Simulation summary

antiperovskite Sr3GeO (100) [Pnma], 10.6 Å thick
functional: DFT-PBEsol
E_surf: 0.63 J m⁻²